Simulation summary

| formula | space group | system | functional | remark | result |
|---|---|---|---|---|---|
| HfO2 | Pca21 | vacancy of O next to interstitial H, charge +1, at a 3-fold site of O, C1 symmetry | HSE06 at r2SCAN's lattice | the H fills the vacancy | length of the shortest H–Hf bond at the defect center 2.105 Å |
| ordered Hf₀.₅Zr₀.₅O₂ | #7 | F–H complex (F_O–Hᵢ), polar orthorhombic phase, Hf and Zr in alternate (001) planes, charge 0, at a 3-fold site of O, C1 symmetry | HSE06 at r2SCAN's lattice | - | length of the H–Hf bond at the defect center in a supercell of 96 lattice sites with single-k-point sampling 1.973 Å; length of the F–H bond at the defect center in a supercell of 96 lattice sites with single-k-point sampling 2.055 Å |